Simulation summary

crystal & case & functional & remark & Arrhenius activation energy of the reaction from the adsorbed state (250 °C) [eV] & log10 of the rate constant of the reaction from the adsorbed state in s⁻¹ (250 °C) & log10 of the forward rate per site in s⁻¹, ignoring the reverse reaction (250 °C) \\
\hline
amorphous HfO2 with a surface F density of 6.7 nm⁻² & reaction MoO2Cl2 → MoO2Cl* + Cl* (with one of the surface's O pulled off it and onto the Mo in the product's settled form), 1.19 nm² cell, gas at 10 Pa & transition-state theory on ωB97M-V//r²SCAN+rVV10 & r2SCAN+rVV10 missed its lab check on sticking probabilities; includes a rearrangement of the surface; one patch of a glass that a learned potential made; the slab has a lower form & 0.42 & 8.9 & 4.2 \\